We ran PET-OMat-S (machine-learned potential) on Ta₃TiP₄ (tantalum titanium phosphide) (Pm3̄m, no. 221) and found that its shear modulus (Hill average) is 74.32 GPa, its Young's modulus (Hill average) is 194.9 GPa, its elastic constant C11 is 383.6 GPa, its elastic constant C12 is 66.42 GPa, its elastic constant C44 is 42.28 GPa and its Poisson's ratio (Hill average) is 0.311. When VP (P63/mmc) is measured, the formation enthalpy is -255.2 kJ/mol (298 K, relative to red phosphorus). We ran PET-MAD-S 1.6 (machine-learned potential) on VP (Fm-3m) and found that its energy of formation is -0.56 eV per atom. We ran hybrid DFT (HSE06) on HfZrCrN3 (P3m1) (+1.5% uniaxial strain along [1-100], other dimensions held) and found that its net moment is 0.00 μB per atom. We ran WC on SnGe₂N₄ (R3m, no. 160) and found that its energy of formation is -0.11 eV per atom. When In₂GaYN₄ (indium gallium yttrium nitride) (Pm, no. 6) (at 3 GPa) is calculated with DFT (PBEsol), the mean electron mass is 0.13 electron masses. We ran PET-MAD-S 1.6 (machine-learned potential) on BST50 (P4/mmm, no. 123) and found that its volume is 12.3 Å³ per atom. We ran DFT (r2SCAN) on RhAuCd4 (I422) (remark: doubtful: the k-mesh, or the interpolation on it, may be too coarse) and found that its density of states within about 0.2 eV of the Fermi level is 0.207 states/eV per atom. When SnGeO₂ (Cm, no. 8) is calculated with DFT (LDA), the mean electron mass is 0.34 electron masses. We ran PBE0@PBE on WSTe (R3m) (+2.25% shear strain between [0001] and [1-100]) and found that its calculated smallest direct gap is 2.775 eV. When In4SeS3 (Pm) is calculated with DFT (LDA), the volume is 22.9 Å³ per atom. When VAlO₃ (vanadium aluminum oxide) (R3̄, no. 148) (-1.5% biaxial strain in the (0001) plane) is calculated with DFT (PBEsol), the spin polarisation near the Fermi level is 94.55 %, the largest spin moment on one atom is 1.436 μB, the energy relative to the unstrained cell is 5.359 meV/atom and the mean in-plane stress, positive in tension is -6.565 GPa. When Ba₃Ti₂SnO₉ (barium titanium tin oxide) (Cmmm, no. 65) (+2.25% shear strain between [010] and [100]) is calculated with DFT (r2SCAN), the energy relative to the unstrained cell is 2.114 meV/atom and the shear stress is 2.245 GPa.